Computed values

- β-HgS (F-43m), Co substituting for Hg (Co_Hg), 1/16 substitution: BEEF-vdW total spin magnetic moment of the cell 2.926 μB, highest spin moment of any atom 2.214 μB